{"formula": "monoclinic HfO2", "sg": "P21/c", "case": "Y on Hf's site next to a vacancy of O, charge 0, spin 1/2, on the O site with 3 Hf at a mean 2.08 Å, about C1 symmetry, nucleus: O with 3 Hf at 2.05 to 2.11 Å, 2.11 Å from the atom with the most spin", "xc": "r2SCAN on HSE06 geometries", "remark": "in a test radical the isotropic part was over 25% off the all-electron value", "isotropic ¹⁷O hyperfine coupling a [MHz]": -8.39, "axial ¹⁷O hyperfine coupling b (A∥ = a + 2b) [MHz]": -3.52}